Simulation summary

## a-SiO₂ (4.1 OH/nm²), band of the O-H stretch of OH bonded to Si (2 modes per cell) at the reacting site after the step O-H* + O-HfBr3* → (O)2HfBr2* + HBr (earlier: HfBr4 binds at O-H and loses Br as HBr), 1.5 nm² cell
GGA-PBEsol results
remark: one small patch, and a learned potential made the glass; the product may have lower forms
average length of the bonds undergoing the stretching vibration: 0.971 Å